Simulation summary

Calculations on a surface Ru atom (bonded to 9 Ru, and to N of the adsorbate; 0.1 Å above the adsorbate-free surface's top heavy atom; one of 2 alike) beside intact adsorbed SiMe2(NMe2)2 on adsorbate-free Ru(0001) (at a coverage of 0.99/nm²) with r2SCAN+rVV10 yield a shortest bond length Ru-Ru of 2.64 Å, a longest bond length Ru-Ru of 2.74 Å and a bond length Ru-N (to the adsorbate) of 2.31 Å.